A neutral vacant strontium site in rock salt strontium sulfide (32-atom cell, S-rich) was studied in GGA-PBEsol, where its E$_{form}$ equals 3.16 eV.
Within r2SCAN+D3(BJ), substitutional bismuth on the selenium site in Ga$_{3}$InSeTe$_{3}$ in No. 156 (1 in 4) (remark: doubtful: the moment doesn't fit the electron count, so bands are partly filled on this k-mesh) is found to have a computed largest E$_{g}$ near the Fermi energy of 0.313 eV and a computed gap between the highest occupied and lowest unoccupied levels of 0.000 eV.
Cl$_{4}$NaTl in No. 88 was studied in PET-OMAD-S (machine-learned potential), where its incompressibility equals 17 GPa.
Within PET-MAD-S 1.6 (machine-learned potential), a neutral vacant selenium site (site 4 of 4) in Pt$_{2}$SSe$_{2}$Te in No. 6 (24-atom cell, from the pure elements) (remark: doubtful: it includes the strain energy of another functional's geometry) is found to have an E$_{form}$ of 2.27 eV.
The (110) face of CoPtZn$_{2}$ in No. 225 (4.2 Å film) was studied in r2SCAN meta-GGA, where its work function φ equals 4.55 eV.
Within GGA-PBEsol, Co$_{3}$MnSe$_{4}$ in No. 215 is found to have an electronic density of states near the Fermi level (within about 0.4 eV) of 0.879 states/eV per atom, a DOS spin polarization near E$_{F}$ of -4.63 % and a maximum local spin moment of 1.355 μB.
The neutral tin self-interstitial in Ge$_{9}$SiSn$_{6}$ in No. 8 (32-atom cell, from the pure elements) was studied in DFT-LDA (remark: doubtful: it includes the strain energy of another functional's geometry), where its E$_{form}$ equals 1.55 eV.
The (11-20) face of HoKS$_{2}$ in No. 166 (6.0 Å film) was studied in PET-OMat-S (machine-learned potential) (remark: not the ground state), where its E$_{surf}$ equals 0.73 J/m2.
The (10-11) surface of Pt7Ag6 in R-3m (9.0 Å film) was studied in HSE06 hybrid DFT, where its electronic density of states near the Fermi level (within about 0.2 eV) equals 0.343 states/eV per atom.
Within DFT-LDA, the (100) surface of MgAg2GeSe4 in I-4 (11.9 Å film) (remark: doubtful: it includes the strain energy of another functional's geometry) is found to have an E$_{surf}$ of 0.66 J/m2.
InTa$_{4}$ in No. 87 was studied in HSE06 hybrid DFT, where its computed E$_{gap}$ equals 0.00 eV.
Within HSE06 hybrid DFT, Zn substituting for Si in β-ZrSi in Cmcm (1 in 12) is found to have an electronic density of states near the Fermi level (within about 0.4 eV) of 0.270 states/eV per atom.
Within GGA-PBEsol, the (110) face of Fe$_{3}$LaTa$_{2}$ in No. 123 (10.7 Å film) is found to have a total magnetic moment per atom of 0.23 μB per atom.
Within r2SCAN meta-GGA, Pb substituting for Ta (next to 5 As, 3 P and 3 Ta) in Ta3MoAs4P4 in Cm (1 in 9) is found to have an energy of substitution of 4.85 eV.
The (100) face of Ag$_{5}$BrF$_{4}$ in No. 87 (11.7 Å film) was studied in WC, where its CBM depth below vacuum equals 5.17 eV.
Within GGA-PBEsol, substitutional nitrogen on the carbon site in CCo$_{3}$CuLa in No. 191 (1 in 6) is found to have an electronic density of states near the Fermi level (within about 0.4 eV) of 0.833 states/eV per atom.
Within MACE-MPA-0 (machine-learned potential), the (001) face of PtPu$_{2}$ in No. 62 (4.6 Å film) is found to have an E$_{surf}$ of 0.80 J/m2.
The (11-20) face of As$_{2}$Au$_{2}$BaCa in No. 164 (4.5 Å film) was studied in GGA-PBEsol, where its CBM depth below vacuum equals 3.00 eV.
Within AM05, substitutional cadmium on the magnesium site in pyrite-type magnesium peroxide (1 in 16) (remark: doubtful: it includes the strain energy of another functional's geometry) is found to have an energy of substitution of 3.91 eV.
Within HSEsol, an isolated sheet of Hf$_{2}$S$_{9}$SeSn$_{3}$ in No. 8 (1 layer) is found to have a computed E$_{gap}$ of 1.76 eV.
Within r2SCAN meta-GGA, a (10-10) thin film of PTe$_{2}$Y$_{3}$ (about 11 Å thick (on the ordered crystal's own axes)) is found to have a work function φ of 3.48 eV.
Within r2SCAN+SOC, a neutral Zn vacancy (V$_{Zn}$) (next to 3 Si) in Zn$_{2}$Ca$_{2}$SiGe in P$\bar{6}$m2 (relative to the pure elements, supercell of 24 atoms) is found to have an E$_{form}$ of 1.69 eV.
The (100) surface of ZrTiZnGa in I-4m2 (6.2 Å film) was studied in vdW-DF2 (remark: doubtful: it includes the strain energy of another functional's geometry), where its E$_{surf}$ equals 1.19 J/m2.
Within HSE06+D3(BJ), a neutral vacant tellurium site (next to 3 Zr) in TaTe$_{8}$Zr$_{3}$ in No. 166 (24-atom cell, from the pure elements) (remark: doubtful: it includes the strain energy of another functional's geometry) is found to have an E$_{form}$ of 3.84 eV.